{"compound": "Ir2PtZn4", "space_group": "Cmmm", "method": "BLYP", "DOS within ~0.2 eV of EF [states/eV per atom]": 0.396}
{"compound": "TaNb", "space_group": "Fd-3m", "method": "GW (G₀W₀@PBE)", "DOS within ~0.2 eV of EF [states/eV per atom]": 1.424, "average electron speed at the Fermi level [10⁵ m/s]": 5.454}
{"compound": "AlRu3Ti4", "space_group": "Pmmm", "method": "GGA-PBEsol", "DOS within ~0.2 eV of EF [states/eV per atom]": 0.469, "Voigt–Reuss–Hill shear modulus [GPa]": 87.75, "aggregate Young's modulus Y (VRH) [GPa]": 229.7, "νH": 0.308, "polycrystalline P-wave velocity [km s⁻¹]": 6.503, "transverse elastic wave velocity in the polycrystal [km s⁻¹]": 3.422}
{"compound": "Cd4S5Sn", "space_group": "I4/mmm", "system": "at 2 gigapascals", "method": "MS0", "DOS within ~0.2 eV of EF [states/eV per atom]": 0.086}
{"compound": "dimolybdenum nitride (Mo2N)", "space_group": "R-3m", "method": "r²SCAN", "DOS within ~0.2 eV of EF [states/eV per atom]": 0.536, "average electron speed at the Fermi level [10⁵ m/s]": 4.065, "isotropically averaged Drude plasma energy [eV]": 4.594, "Drude plasma frequency for light polarized in the basal plane [eV]": 4.920, "intraband plasma frequency ωp (E ∥ c) [eV]": 3.861, "mean ρ0 × λ over crystal directions [10⁻¹⁶ Ω m²]": 10.60}
{"compound": "AgPdGa", "space_group": "P-6m2", "system": "on the lattice of MgPdGa", "method": "LDA", "DOS within ~0.2 eV of EF [states/eV per atom]": 0.353, "average electron speed at the Fermi level [10⁵ m/s]": 8.827}
{"compound": "AsLiRu", "space_group": "P-62m", "method": "LDA", "DOS within ~0.2 eV of EF [states/eV per atom]": 0.333}
{"compound": "NbRh2Cu", "space_group": "P4/mmm", "system": "on the lattice of ZrRh2Cu", "method": "HSE", "DOS within ~0.2 eV of EF [states/eV per atom]": 0.211, "average electron speed at the Fermi level [10⁵ m/s]": 5.837}